SrSiO3 (space group Pm-3m)
functional: DFT-r2SCAN
net spin moment: 0.00 μB per atom

Lu5Zn2N5 (space group I4/mmm)
functional: r2SCAN+rVV10
net spin moment: 0.00 μB per atom

orthorhombic perovskite calcium zirconium trioxide
functional: DFT-r2SCAN
net spin moment: 0.00 μB per atom

CsCuS (space group Cmcm)
functional: DFT-HSE06
net spin moment: 0.00 μB per atom